{"formula": "Mg2RhAg", "sg": "Fm-3m", "xc": "r2SCAN", "imaginary part of the interband dielectric function at 3 eV": 12, "imaginary part of the interband dielectric function at 5 eV": 2.7}
{"formula": "tetragonal Ag4PdSc5", "sg": "P4/mmm, #123", "xc": "r2SCAN", "shear modulus [GPa]": 34.9, "Young's modulus of elasticity [GPa]": 93.1, "Poisson's ratio σ": 0.34, "mass density [g cm⁻³]": 6.50, "bulk modulus under hydrostatic loading [GPa]": 94.5, "universal anisotropic index": 0.38}
{"formula": "rhombohedral Ag3PO4 (silver phosphate)", "sg": "R3c, #161", "xc": "r2SCAN+SOC", "r2SCAN+SOC band gap [eV]": 0.93}
{"formula": "monoclinic BiYRb2Te4", "sg": "P2/m, #10", "xc": "r2SCAN+rVV10", "me* (DOS) [mₑ]": 0.53, "effective density of states for electrons at room temperature [cm^-3]": 9.8e+18, "energy difference between the first and second conduction bands [eV]": 0.41, "effective mass of holes [mₑ]": 1.0, "valence-band density-of-states effective mass [mₑ]": 2.2, "300 K effective density of valence-band states NV [cm^-3]": 8.1e+19}
{"formula": "tetragonal ordered Cs0.5Na0.5Br", "sg": "P4/nmm, #129", "xc": "r2SCAN+rVV10", "average net Bader charge per Cs atom [e]": 0.85, "average net Bader charge per Na atom [e]": 0.86, "average net Bader charge per Br atom [e]": -0.86}
{"formula": "monoclinic PdCoZr4As2", "sg": "Pm, #6", "xc": "r2SCAN", "main component Vzz of the EFG tensor at Co [×10²¹ V/m²]": -3.92, "ηQ(Co)": 0.51, "Co quadrupolar coupling constant CQ (absolute value) [MHz]": 39.8, "max. NQR freq. (Co) [MHz]": 8.31}
{"formula": "monoclinic K2C4O2S2·2H2O", "sg": "P21/c, #14", "xc": "r2SCAN+rVV10", "me* (DOS) [mₑ]": 2.1, "effective density of states for electrons at room temperature [cm^-3]": 7.5e+19, "energy difference between the first and second conduction bands [eV]": 0.32, "effective mass of holes [mₑ]": 0.91, "valence-band density-of-states effective mass [mₑ]": 1.6, "300 K effective density of valence-band states NV [cm^-3]": 4.9e+19}
{"formula": "La6MgGe2S14", "sg": "P3", "xc": "r2SCAN", "average net Bader charge per La atom [e]": 1.96, "average net Bader charge per Mg atom [e]": 1.69, "average net Bader charge per Ge atom [e]": 1.44, "average net Bader charge per S atom [e]": -1.17}
{"formula": "orthorhombic Al3RhY4", "sg": "Pmm2, #25", "xc": "r2SCAN", "compression modulus [GPa]": 66}
{"formula": "triclinic V2O3 (vanadium sesquioxide)", "sg": "P-1, #2", "xc": "HSE06", "magnitude of the largest V magnetic moment within atomic spheres [μB]": 1.53, "experiment": "V2O3 (phase not stated): ordered moment 1.2 μB (for V, antiferromagnetic phase)"}
{"formula": "monoclinic AuIr3La6", "sg": "P21/m, #11", "xc": "r2SCAN", "average net Bader charge per La atom [e]": 1.29, "average net Bader charge per Ir atom [e]": -2.06, "average net Bader charge per Au atom [e]": -1.57}
{"formula": "monoclinic BiPtMg3", "sg": "P21/m, #11", "xc": "r2SCAN", "compression modulus [GPa]": 48}
{"formula": "SrPt3Al9", "sg": "R32", "xc": "r2SCAN", "real part of the dielectric function at 633 nm": 8.1, "ε″(633 nm)": 15}
{"formula": "monoclinic VK2Br4Cl2", "sg": "C2/m, #12", "xc": "r2SCAN+U+rVV10", "average volume per atom [Å³/atom]": 27.9}
{"formula": "NaLaMgTeO6", "sg": "P21/m", "xc": "r2SCAN+SOC", "SOC-induced valence-band spin splitting [meV]": 0.00, "spin-splitting coefficient αVB [eV Å]": 0.00, "spin splitting of the conduction band [meV]": 0.00, "k-linear conduction-band spin-splitting coefficient [eV Å]": 0.00}
{"formula": "orthorhombic RhPtAgO4", "sg": "Imma, #74", "xc": "r2SCAN", "energy above the convex hull [meV/atom]": 41, "E_coh [eV/atom]": 4.27, "mass density [g cm⁻³]": 8.89, "E_form (SOC) [eV/atom]": -0.658}
{"formula": "α-HgNa", "xc": "r2SCAN", "computed bandgap energy [eV]": 0.00}
{"formula": "rhombohedral ordered K0.5Li0.5GaH4", "sg": "R-3, #148", "xc": "HSE06", "computed minimum direct band gap [eV]": 6.41, "computed fundamental gap including spin–orbit effects [eV]": 6.14}
{"formula": "rhombohedral Ti3NiS6", "sg": "R-3, #148", "xc": "r2SCAN", "imaginary part of the interband dielectric function at 3 eV": 8.2, "imaginary part of the interband dielectric function at 5 eV": 8.4}
{"formula": "orthorhombic Zn6CuIr", "sg": "Pmm2, #25", "xc": "r2SCAN", "remark": "metallic, and in good metals electrons carry most of the heat", "bulk/shear modulus ratio": 2.55, "longitudinal sound velocity [km/s]": 4.52, "shear wave velocity [km/s]": 2.29, "mean sound velocity vm [km/s]": 2.57, "θD [K]": 322, "minimum lattice thermal conductivity κ_min [W/m·K]": 0.90}
{"formula": "PdAu8Al2", "sg": "C2/m", "xc": "r2SCAN", "⟨V_Bader⟩(Pd) [Å3]": 15.9, "⟨V_Bader⟩(Au) [Å3]": 19.4, "⟨V_Bader⟩(Al) [Å3]": 6.4}
{"formula": "monoclinic AuCuCa2N", "sg": "P21/m, #11", "xc": "r2SCAN", "⟨V_Bader⟩(Ca) [Å3]": 13.7, "⟨V_Bader⟩(Cu) [Å3]": 18.4, "⟨V_Bader⟩(Au) [Å3]": 34.4, "⟨V_Bader⟩(N) [Å3]": 17.8}
{"formula": "Sc4ZrIn5", "sg": "P4/mmm", "xc": "r2SCAN", "imaginary part of the interband dielectric function at 0.5 eV": 47, "imaginary part of the interband dielectric function at 0.75 eV": 29, "imaginary part of the interband dielectric function at 1 eV": 24, "imaginary part of the interband dielectric function at 1.25 eV": 16, "imaginary part of the interband dielectric function at 1.5 eV": 15, "imaginary part of the interband dielectric function at 2 eV": 17}
{"formula": "tetragonal NpAgCs2O6", "sg": "I4/mmm, #139", "xc": "HSE06", "remark": "Its Ag is formally divalent, but has no moment here. Opposed spins weren't tried, and may lie lower and have a far wider gap, so this state and its values may be false", "computed minimum direct band gap [eV]": 1.76, "computed fundamental gap including spin–orbit effects [eV]": 1.77, "computed smallest same-k valence-to-conduction gap with SOC [eV]": 1.77}
{"formula": "trigonal SnScTlCl6", "sg": "P312, #149", "xc": "r2SCAN+rVV10", "Tl 6s orbital occupancy per atom": 2.0, "occupied Tl 6s band center relative to the valence band maximum [eV]": -3.30, "Tl 6p orbital occupancy per atom": 0.7, "Sc 3d orbital occupancy per atom": 1.5, "Sn 5s orbital occupancy per atom": 2.0, "occupied Sn 5s band center relative to the valence band maximum [eV]": -4.29}
{"formula": "K3AsO3Se", "sg": "P21/m", "xc": "r2SCAN", "K 3p orbital occupancy per atom": 6.0, "occupied K 3p band center relative to the valence band maximum [eV]": -12.41, "As 4s orbital occupancy per atom": 0.7, "occupied As 4s band center relative to the valence band maximum [eV]": -8.29, "As 4p orbital occupancy per atom": 1.5, "occupied As 4p band center relative to the valence band maximum [eV]": -4.37}
{"formula": "BaZn2", "sg": "Imma", "xc": "r2SCAN", "bandwidth of hyperbolic dispersion [eV]": 0.00, "mean interband ε″ (800–2500 nm)": 36}
{"formula": "orthorhombic CoLa4O8", "sg": "Cmmm, #65", "xc": "r2SCAN+U", "average volume per atom [Å³/atom]": 13.8}
{"formula": "Hf3ZrZnGa11", "sg": "P4mm", "xc": "r2SCAN", "small-sphere absorption in water over the 400–700 nm range [μm²/μm³]": 8.4, "small-sphere absorption in water over the 700–1350 nm range [μm²/μm³]": 3.7}
{"formula": "tetragonal SnRh2U2", "sg": "P4/mbm, #127", "xc": "r2SCAN", "density of states at the Fermi level with spin-orbit coupling [per eV per atom]": 1.19}
{"formula": "orthorhombic AlZn2AcSi", "sg": "Imm2, #44", "xc": "r2SCAN", "R(450 nm) [%]": 60, "R(550 nm) [%]": 54, "R(633 nm) [%]": 53, "R(650 nm) [%]": 53}
{"formula": "orthorhombic Zn5MgCa12", "sg": "Immm, #71", "xc": "r2SCAN", "ρλ along the worst axis [×10⁻¹⁶ Ω m²]": 29.3}